Calculated properties

RaYAuSe3 [Cmcm, orthorhombic], 197Au Mössbauer spectrum; r2SCAN+rVV10; Au Mössbauer ΔE_Q: -0.96 mm/s; EFG tensor eigenvalue V_zz for Au: -8.33 ×10²¹ V/m²; EFG asymmetry parameter η at the Au site: 0.75
YbIrIn5 [P4/mmm, tetragonal], 193Ir Mössbauer spectrum; r2SCAN meta-GGA; Ir Mössbauer ΔE_Q: 0.29 mm/s; EFG tensor eigenvalue V_zz for Ir: 1.85 ×10²¹ V/m²; EFG asymmetry parameter η at the Ir site: 0.00
Pd2PtAu2 [R-3m, rhombohedral], 197Au Mössbauer spectrum; r2SCAN meta-GGA; Au Mössbauer ΔE_Q: 0.32 mm/s; EFG tensor eigenvalue V_zz for Au: 3.04 ×10²¹ V/m²; EFG asymmetry parameter η at the Au site: 0.00
BaMg2AuGa [I4mm, tetragonal], 197Au Mössbauer spectrum; r2SCAN meta-GGA; Au Mössbauer ΔE_Q: -1.57 mm/s; EFG tensor eigenvalue V_zz for Au: -14.8 ×10²¹ V/m²; EFG asymmetry parameter η at the Au site: 0.00
NaAuPo [Pnma, orthorhombic], 197Au Mössbauer spectrum; r2SCAN+rVV10; Au Mössbauer ΔE_Q: -3.85 mm/s; EFG tensor eigenvalue V_zz for Au: -35.1 ×10²¹ V/m²; EFG asymmetry parameter η at the Au site: 0.46
IrTaO4 [I41md, tetragonal], 193Ir Mössbauer spectrum; r2SCAN meta-GGA; Ir Mössbauer ΔE_Q: -3.46 mm/s; EFG tensor eigenvalue V_zz for Ir: -21.9 ×10²¹ V/m²; EFG asymmetry parameter η at the Ir site: 0.41
IrBiSb [P21/c, monoclinic], 193Ir Mössbauer spectrum; r2SCAN meta-GGA; Ir Mössbauer ΔE_Q: 1.88 mm/s; EFG tensor eigenvalue V_zz for Ir: 11.8 ×10²¹ V/m²; EFG asymmetry parameter η at the Ir site: 0.47
Ag2PbAuCl6 [P-1, triclinic], 197Au Mössbauer spectrum; r2SCAN+rVV10; Au Mössbauer ΔE_Q: 0.46 mm/s; EFG tensor eigenvalue V_zz for Au: 3.75 ×10²¹ V/m²; EFG asymmetry parameter η at the Au site: 1
Y8Pd2Au [C2/m, monoclinic], 197Au Mössbauer spectrum; r2SCAN meta-GGA; Au Mössbauer ΔE_Q: 0.65 mm/s; EFG tensor eigenvalue V_zz for Au: 5.35 ×10²¹ V/m²; EFG asymmetry parameter η at the Au site: 0.99
Ca2PuIr2 [Immm, orthorhombic], 193Ir Mössbauer spectrum; r2SCAN meta-GGA; Ir Mössbauer ΔE_Q: 3.20 mm/s; EFG tensor eigenvalue V_zz for Ir: 20.4 ×10²¹ V/m²; EFG asymmetry parameter η at the Ir site: 0.32
Fe2IrPt [I4/mmm, tetragonal], 193Ir Mössbauer spectrum; r2SCAN meta-GGA; Ir Mössbauer ΔE_Q: 0.86 mm/s; EFG tensor eigenvalue V_zz for Ir: 5.58 ×10²¹ V/m²; EFG asymmetry parameter η at the Ir site: 0.00
RbAuNpS3 [Cmcm, orthorhombic], 197Au Mössbauer spectrum; r2SCAN+rVV10; Au Mössbauer ΔE_Q: -1.91 mm/s; EFG tensor eigenvalue V_zz for Au: -17.9 ×10²¹ V/m²; EFG asymmetry parameter η at the Au site: 0.19
PtIrTe4 [P2/m], 193Ir Mössbauer spectrum; r2SCAN+rVV10; Ir Mössbauer ΔE_Q: 1.63 mm/s; EFG tensor eigenvalue V_zz for Ir: 10.6 ×10²¹ V/m²; EFG asymmetry parameter η at the Ir site: 0.04
NaAuTe [P63/mmc, hexagonal], 197Au Mössbauer spectrum; r2SCAN+rVV10; Au Mössbauer ΔE_Q: 3.49 mm/s; EFG tensor eigenvalue V_zz for Au: 32.9 ×10²¹ V/m²; EFG asymmetry parameter η at the Au site: 0.00
Ba2AuAl6Si4 [R-3m], 197Au Mössbauer spectrum; r2SCAN meta-GGA; Au Mössbauer ΔE_Q: -0.63 mm/s; EFG tensor eigenvalue V_zz for Au: -5.92 ×10²¹ V/m²; EFG asymmetry parameter η at the Au site: 0.00
Pd4AuTe [Cmmm, orthorhombic], 197Au Mössbauer spectrum; r2SCAN meta-GGA; Au Mössbauer ΔE_Q: -1.15 mm/s; EFG tensor eigenvalue V_zz for Au: -10.8 ×10²¹ V/m²; EFG asymmetry parameter η at the Au site: 0.14
HfRuIr2 [P4/mmm, tetragonal], 193Ir Mössbauer spectrum; r2SCAN meta-GGA; Ir Mössbauer ΔE_Q: 1.12 mm/s; EFG tensor eigenvalue V_zz for Ir: 6.55 ×10²¹ V/m²; EFG asymmetry parameter η at the Ir site: 0.84
SrHfTaIr2 [I-4m2], 193Ir Mössbauer spectrum; r2SCAN meta-GGA; Ir Mössbauer ΔE_Q: -3.75 mm/s; EFG tensor eigenvalue V_zz for Ir: -23.9 ×10²¹ V/m²; EFG asymmetry parameter η at the Ir site: 0.34
IrInSn2 [Cmcm, orthorhombic], 193Ir Mössbauer spectrum; r2SCAN meta-GGA; Ir Mössbauer ΔE_Q: -0.63 mm/s; EFG tensor eigenvalue V_zz for Ir: -3.73 ×10²¹ V/m²; EFG asymmetry parameter η at the Ir site: 0.80
Mn6FeIr [P4/mmm, tetragonal], 193Ir Mössbauer spectrum; r2SCAN meta-GGA; Ir Mössbauer ΔE_Q: -0.78 mm/s; EFG tensor eigenvalue V_zz for Ir: -4.90 ×10²¹ V/m²; EFG asymmetry parameter η at the Ir site: 0.46
IrCu3 [R-3m], 193Ir Mössbauer spectrum; r2SCAN meta-GGA; Ir Mössbauer ΔE_Q: 1.89 mm/s; EFG tensor eigenvalue V_zz for Ir: 12.2 ×10²¹ V/m²; EFG asymmetry parameter η at the Ir site: 0.00
Nb12AuAl3 [Pmmm], 197Au Mössbauer spectrum; r2SCAN meta-GGA; Au Mössbauer ΔE_Q: 0.53 mm/s; EFG tensor eigenvalue V_zz for Au: 4.87 ×10²¹ V/m²; EFG asymmetry parameter η at the Au site: 0.42
Y3Au2In [P4/mmm], 197Au Mössbauer spectrum; r2SCAN meta-GGA; Au Mössbauer ΔE_Q: 0.38 mm/s; EFG tensor eigenvalue V_zz for Au: 3.54 ×10²¹ V/m²; EFG asymmetry parameter η at the Au site: 0.00
HfCo2Ir [P4/mmm, tetragonal], 193Ir Mössbauer spectrum; r2SCAN meta-GGA; Ir Mössbauer ΔE_Q: -3.82 mm/s; EFG tensor eigenvalue V_zz for Ir: -24.7 ×10²¹ V/m²; EFG asymmetry parameter η at the Ir site: 0.00
TaAuAl [P4/nmm, tetragonal], 197Au Mössbauer spectrum; r2SCAN meta-GGA; Au Mössbauer ΔE_Q: -2.20 mm/s; EFG tensor eigenvalue V_zz for Au: -20.7 ×10²¹ V/m²; EFG asymmetry parameter η at the Au site: 0.00
Ir2ZrGa [I4/mmm, tetragonal], 193Ir Mössbauer spectrum; r2SCAN meta-GGA; Ir Mössbauer ΔE_Q: 2.03 mm/s; EFG tensor eigenvalue V_zz for Ir: 13.1 ×10²¹ V/m²; EFG asymmetry parameter η at the Ir site: 0.00
Zr6IrSn2 [P-62m], 193Ir Mössbauer spectrum; r2SCAN meta-GGA; Ir Mössbauer ΔE_Q: 7.42 mm/s; EFG tensor eigenvalue V_zz for Ir: 48.1 ×10²¹ V/m²; EFG asymmetry parameter η at the Ir site: 0.00
Sr2Au2Pb [Cmmm, orthorhombic], 197Au Mössbauer spectrum; r2SCAN meta-GGA; Au Mössbauer ΔE_Q: 3.23 mm/s; EFG tensor eigenvalue V_zz for Au: 30.2 ×10²¹ V/m²; EFG asymmetry parameter η at the Au site: 0.22
SrLa2IrO6 [P21/c, monoclinic], 193Ir Mössbauer spectrum; r2SCAN meta-GGA; Ir Mössbauer ΔE_Q: -5.02 mm/s; EFG tensor eigenvalue V_zz for Ir: -32.1 ×10²¹ V/m²; EFG asymmetry parameter η at the Ir site: 0.28
ScHfAu [C2/m, monoclinic], 197Au Mössbauer spectrum; r2SCAN meta-GGA; Au Mössbauer ΔE_Q: 0.86 mm/s; EFG tensor eigenvalue V_zz for Au: 7.16 ×10²¹ V/m²; EFG asymmetry parameter η at the Au site: 0.94
La2CoAuN [P4/mmm], 197Au Mössbauer spectrum; r2SCAN meta-GGA; Au Mössbauer ΔE_Q: -0.46 mm/s; EFG tensor eigenvalue V_zz for Au: -4.30 ×10²¹ V/m²; EFG asymmetry parameter η at the Au site: 0.06
Mg2AuGe [P4/mmm, tetragonal], 197Au Mössbauer spectrum; r2SCAN meta-GGA; Au Mössbauer ΔE_Q: 0.90 mm/s; EFG tensor eigenvalue V_zz for Au: 8.51 ×10²¹ V/m²; EFG asymmetry parameter η at the Au site: 0.00